{"compound": "pristine Ir(111)", "system": "O atom (bonded to 3 Ir of the surface; one of 2 alike) of the adsorbed product of the step O2 → O* + O* (O2 dissociates at its O-O bond), adsorbate coverage of 0.98 per nm²", "method": "PBEsol ΔSCF on r2SCAN+rVV10 geometries", "remark": "the product may have lower forms", "O 1s BE (vs. EF, one-point calibration to experiment) [eV]": 530.45}
{"compound": "hydroxylated wurtzite ZnO(0001) (5.6 bridging OH/nm²)", "system": "C atom (in C2H7OSn; bonded to 3 H and Sn; one of 2 alike) of the adsorbed product of the step O-SnMe3* + H2O → O-SnMe2(OH)* + CH4 (earlier: SnMe4 binds at O-H and loses Me as CH4), adsorbate coverage of 0.92 per nm²", "method": "r2SCAN+rVV10", "remark": "the slab has an unscreened polarization field; the product may have lower forms", "bonded C–H distance [Å]": 1.09, "bonded C–Sn distance [Å]": 2.14, "z coordinate relative to the highest non-hydrogen atom of the slab without adsorbate [Å]": 2.8}